Simulation summary

CoSc2As [Amm2] by r2SCAN -> density of states within about 0.2 eV of the Fermi level 0.682 states/eV per atom, mean Fermi velocity 2.039 10⁵ m/s